{"compound": "ZrN", "space_group": "Fm-3m", "system": "dissolved Al, rich limits set by the pure elements or spontaneous vacancies, ignoring other compounds", "method": "PBEsol on r2SCAN geometries", "remark": "not checked against measurements", "equilibrium interstitial diffusion activation energy Q in the Zr-rich limit, measured from its lowest-energy site [eV]": 8.31, "equilibrium interstitial diffusion activation energy Q in the N-rich limit, measured from its lowest-energy site [eV]": 11.29}
{"compound": "orthorhombic nickel monosilicide (NiSi)", "space_group": "Pnma", "system": "gold impurity atoms dissolved, rich conditions defined by equilibrium with the elemental solids or by vacancy formation energies falling to zero, other intermetallic or compound phases disregarded", "method": "PBEsol on r2SCAN geometries", "remark": "not checked against measurements", "equilibrium interstitial diffusion activation energy Q in the Ni-rich limit, measured from its lowest-energy site [eV]": 4.03, "equilibrium interstitial diffusion activation energy Q in the Si-rich limit, measured from its lowest-energy site [eV]": 4.05}
{"compound": "cubic tantalum monocarbide (TaC)", "space_group": "Fm-3m", "system": "gold impurity atoms dissolved, rich conditions defined by equilibrium with the elemental solids or by vacancy formation energies falling to zero, other intermetallic or compound phases disregarded", "method": "PBEsol on r2SCAN geometries", "remark": "not checked against measurements", "equilibrium interstitial diffusion activation energy Q in the Ta-rich limit, measured from its lowest-energy site [eV]": 8.86, "equilibrium interstitial diffusion activation energy Q in the C-rich limit, measured from its lowest-energy site [eV]": 8.43}
{"compound": "WSi2", "space_group": "I4/mmm", "system": "dissolved Ni, rich limits set by the pure elements or spontaneous vacancies, ignoring other compounds", "method": "RPBE on r2SCAN geometries", "remark": "not checked against measurements; may not be converged with the cell's size; this route is in doubt", "equilibrium interstitial diffusion activation energy Q in the W-rich limit, measured from its lowest-energy site [eV]": 4.92, "equilibrium interstitial diffusion activation energy Q in the Si-rich limit, measured from its lowest-energy site [eV]": 4.73}